Computed values

We ran TPSS on GeHf in Fm-3m and found that its DOS within ~0.2 eV of EF is 0.260 states/eV per atom and its Fermi velocity averaged over the Fermi surface is 4.958 10⁵ m/s.